r2SCAN ΔSCF on HSE06 geometries predicts that a Si atom (bonded to 3 O at 1.64 to 1.65 Å and 1 Si at 2.49 Å; 1.4 Å from the defect's centre; 4.1 Å into the amorphous SiO2 from the interface) at an O vacancy (charge 0; 5.2 Å into the amorphous SiO2 from the interface) in a stack of SiO2 on Si(001) (model 2) (remark: atoms' shifts narrowly missed their lab check; one small model of the interface; the frozen core made Si's shifts 12% too large in test molecules) has a Si 2p core-level shift relative to the same atom in the defect-free structure of -0.70 eV.